{"compound": "BN", "system": "freestanding sheet", "method": "RPBE", "lowest zone-centre optic mode frequency (negative when imaginary) [cm⁻¹]": 776.0}